Calculated properties

Task: estimate the r2SCAN+rVV10 with HSE06 band edges result for the tetragonal ZrO2 (001)/tetragonal Pb2ZrTiO6 (110) [perovskite (100)] heterojunction.
Answer: valence band offset (ZrO2 relative to Pb2ZrTiO6) -1.54 eV

Task: estimate the dielectric-dependent PBE0 result for the a-Ti0.6Hf0.4O2/GaN interface (remark: a learned potential made the glass).
Answer: calculated insulator bandgap Eg 4.914 eV

Q: What does r2SCAN+rVV10 give for rhombohedral FeBO3 (10-14) grown on trigonal SrGeTeO6 (11-22)?
A: The work of separation is 0.94 J/m², the closest atomic contact across the interface is 1.87 Å and the interfacial dipole is 0.41 eV.

Q: What does r2SCAN+rVV10 with HSE06 band edges give for monolayer WSSe stacked on monolayer MoS2?
A: The conduction band offset (WSSe relative to MoS2) is 0.810 eV.

Q: What does r2SCAN+rVV10 with HSE06 band edges give for P63/mmc La(0001) on Pbcm PbO(100) (remark: this method failed a lab check: a barrier's change between two metals on one substrate)?
A: The barrier height ΦBn is 0.07 eV and the barrier height ΦBp is 2.83 eV.

Q: What does r2SCAN+rVV10 with HSE06 band edges give for the trigonal GeO2 (10-11)/zinc-blende ZnTe (110) heterojunction?
A: The valence band offset (GeO2 relative to ZnTe) is -3.36 eV and the conduction band offset (GeO2 relative to ZnTe) is 0.04 eV.

Task: estimate the r2SCAN+rVV10 with HSE06 band edges result for Pm-3m RbMnF3(110) on Pnma CaZrO3(001).
Answer: valence band offset (RbMnF3 relative to CaZrO3) 0.43 eV and conduction band offset (RbMnF3 relative to CaZrO3) 0.29 eV

Q: What does r2SCAN with HSE06 band edges give for WC on Si(111) (remark: this method failed its lab check)?
A: The barrier height ΦBn is 0.75 eV and the barrier height ΦBp is 0.37 eV.